{"compound": "Y3InO5S", "space_group": "R3m", "method": "hybrid DFT (HSE06)", "magnetization M [μ_B/atom]": 0.0}
{"compound": "KCuSi4O9", "space_group": "C2/m", "method": "DFT (PBEsol)", "magnetization M [μ_B/atom]": 0.0}
{"compound": "HfTiMoO7", "space_group": "P21/m", "method": "r²SCAN+rVV10", "magnetization M [μ_B/atom]": 0.0}
{"compound": "Sc3Zr4Ge6Te", "space_group": "Pmmn", "method": "r²SCAN+rVV10", "magnetization M [μ_B/atom]": 0.0}
{"compound": "Ti4WC5", "space_group": "P63/mmc", "method": "DFT (r2SCAN)", "magnetization M [μ_B/atom]": 0.0}
{"compound": "Hf3ZrTi5", "space_group": "P-62m", "method": "DFT (r2SCAN)", "magnetization M [μ_B/atom]": 0.0}
{"compound": "CrOF", "space_group": "P-3", "method": "r²SCAN+U+rVV10", "magnetization M [μ_B/atom]": 0.0}
{"compound": "TiSi15C16", "space_group": "P3m1", "method": "r²SCANh", "magnetization M [μ_B/atom]": 0.0}